{"formula": "diffusion of the Al vacancy along the (01-12) twin boundary in corundum Al2O3", "case": "defect charge -3", "xc": "r²SCAN", "remark": "not checked against measurements; no finite-size charge correction", "ΔEm ([2-1-10]) [eV]": 0.85, "ΔEm ([01-1-1]) [eV]": 0.98, "excess migration barrier over bulk for the easiest direction [eV]": -1.35}
{"formula": "SiO₂/4H-SiC(11-20) stack", "case": "O vacancy (charge 0; 0.6 Å into the amorphous SiO2 from the interface; nearest its centre are C at 1.3 Å, Si at 1.4 Å and O at 2.3 Å) in a stack", "xc": "PBEsol on HSE06 geometries", "remark": "atoms' shifts narrowly missed their lab check; one small model of the interface", "initial-state O 1s core-level shift (CLS) in binding energy due to the defect for a single atom at 2.6 Å from its centre (higher in value of 2 inequivalent sites there) [eV]": 0.15, "defect-induced initial-state Si 2p core-level shift for one atom 2.6 Å from the defect center [eV]": 0.20, "defect-induced initial-state C 1s core-level shift for one atom 2.8 Å from the defect center [eV]": -0.11, "defect-induced initial-state O 1s core-level shift for one atom 2.9 Å from the defect center [eV]": 0.02, "defect-induced initial-state Si 2p core-level shift for one atom 2.9 Å from the defect center [eV]": 0.08, "defect-induced initial-state Si 2p core-level shift for one atom 3.4 Å from the defect center [eV]": -0.01}
{"formula": "amorphous In2O3", "case": "In atom (bonded to 5 O; 3.44 Å from the defect) at interstitial H (charge +1; as a hydroxyl; nearest metals In at 2.5 Å, In at 2.6 Å, In at 2.9 Å, In at 3.1 Å and In at 3.3 Å)", "xc": "LAK on r2SCAN geometries", "remark": "such values missed their lab check, which had only other elements; a learned potential made the glass; the structure isn't a minimum in HSE06", "¹¹⁵In nuclear quadrupole coupling constant (C_Q) [MHz]": 160}
{"formula": "tungsten silicide (WSi₂)", "case": "(3 2 -1) facet, C11b structure, unreconstructed, vicinal to (110), third lowest-energy edge termination in PBEsol at midway chemical potentials, whose least coordinated atom is W with 5 neighbours, with 1 fewer Si atom per period than the crystal and its terraces would have", "xc": "RPBE on rescaled PBEsol geometries", "remark": "not checked against measurements", "surface formation energy (chemical potentials midway between the pure elements' limits) [J m⁻²]": 2.64}